Compound & Case & Functional & Remark & Bader atomic charge q(Cu) in the electronic ground state [e] & Final-state Bader charge of Cu, including the core-hole charge [e] & Difference between the highest and lowest initial-state Cu 2p3/2 shifts of like atoms [eV] \\
\hline
bare (111)-oriented copper surface & surface Cu atom (bonded to 9 Cu, and to O of the adsorbate; level with the adsorbate-free surface's top heavy atom; one of 5 alike) beside reacted H2O2 (split into 2 × OH (on Cu)), adsorbed at a surface density of 1.14 × 10¹⁴ per cm² & r²SCAN on r²SCAN+rVV10 geometries & other products may be lower & 0.20 & 0.69 & 0.23 \\